DFT results

hexagonal wurtzite Al₀.₆₇Sc₀.₃₃N(0001) slab between the Ti-terminated (111) surfaces of two TiN electrodes shorted together, 8 cation planes thick, ordered alloy with zigzag chains of the rarer cation, rock-salt TiN strained to fit the film, single domain, with Y in place of all the outermost cations at its top interface by LDA on r2SCAN+rVV10 geometries (remark: not checked against measurements; the electrode is strained by up to 5.6%; an interface reacted) => energy per unit area for upward polarization relative to downward 0.32 J/m²